O-site F dopant in low-density a-InGaZnO₄ (4.75 g/cc), on a threefold-coordinated O site with In neighbors at 2.11, 2.14 and 2.26 Å in the pristine host; r²SCAN (remark: a learned potential made the glass; not checked against measurements; one site in one model); incorporation energy of ½F₂ into the O vacancy (initial charge 0, final charge +1, Fermi energy at the CBM, negative if exothermic): -4.48 eV; incorporation energy of ½F₂ into the O vacancy (initial charge +2, final charge +1, Fermi energy at the CBM, negative if exothermic): -5.08 eV
F_O in amorphous In-Ga-Zn-O (In:Ga:Zn = 1:3:6), O site originally coordinated by two Ga at 1.87 and 1.95 Å and two Zn at 1.99 and 2.33 Å; HSE (remark: a learned potential made the glass; not checked against measurements; one site in one model); incorporation energy of ½F₂ into the O vacancy (initial charge 0, final charge +1, Fermi energy at the CBM, negative if exothermic): -4.25 eV; incorporation energy of ½F₂ into the O vacancy (initial charge +2, final charge +1, Fermi energy at the CBM, negative if exothermic): -4.29 eV
fluorine incorporated in place of oxygen in an amorphous In-Ga-O network (In-to-Ga ratio of 1 to 2), O site originally coordinated by two Ga at 1.89 and 2.10 Å and two In at 2.21 and 2.24 Å; HSE06 (relaxed in HSE06) (remark: a learned potential made the glass; not checked against measurements; one site in one model); incorporation energy of ½F₂ into the O vacancy (initial charge 0, final charge +1, Fermi energy at the CBM, negative if exothermic): -4.60 eV; incorporation energy of ½F₂ into the O vacancy (initial charge +2, final charge +1, Fermi energy at the CBM, negative if exothermic): -4.32 eV
Cl_O in amorphous In-Ga-Zn-O (In:Ga:Zn = 2:1:1), local environment of the original O: Ga–O 1.86 and 1.88 Å, Zn–O 2.10 Å, In–O 2.14 Å; HSE (remark: a learned potential made the glass; not checked against measurements; one site in one model); incorporation energy of ½Cl₂ into the O vacancy (initial charge 0, final charge +1, Fermi energy at the CBM, negative if exothermic): -1.35 eV; incorporation energy of ½Cl₂ into the O vacancy (initial charge +2, final charge +1, Fermi energy at the CBM, negative if exothermic): -1.54 eV
fluorine incorporated in place of oxygen in an amorphous In-Ga-O network (In-to-Ga ratio of 1 to 1), O site with Ga–O = 1.83 Å and In–O = 2.11, 2.16 Å before defect formation; DD-PBE0 (remark: a learned potential made the glass; not checked against measurements; one site in one model); incorporation energy of ½F₂ into the O vacancy (initial charge 0, final charge +1, Fermi energy at the CBM, negative if exothermic): -4.11 eV; incorporation energy of ½F₂ into the O vacancy (initial charge +2, final charge +1, Fermi energy at the CBM, negative if exothermic): -5.71 eV
chlorine-on-oxygen substitutional defect in Ga₂O₃ (amorphous), in place of an O atom that was bonded to four Ga atoms at 1.86, 1.94, 2.05 and 2.08 Å; HSE06 (relaxed in HSE06) (remark: a learned potential made the glass; not checked against measurements; one site in one model; includes a lasting rearrangement of the glass; a lower form of another sort isn't counted); incorporation energy of ½Cl₂ into the O vacancy (initial charge 0, final charge +1, Fermi energy at the CBM, negative if exothermic): -0.44 eV; incorporation energy of ½Cl₂ into the O vacancy (initial charge +2, final charge +1, Fermi energy at the CBM, negative if exothermic): -1.70 eV
N_O in amorphous In-Ga-Zn-O (In:Ga:Zn = 3:1:1), on a threefold-coordinated O site with In neighbors at 2.09, 2.12 and 2.15 Å in the pristine host; HISS (remark: a learned potential made the glass; not checked against measurements, and a related check on crystals missed; one site in one model); incorporation energy of ½N₂ into the O vacancy (initial charge +2, final charge -1, Fermi energy at the CBM, negative if exothermic): 0.89 eV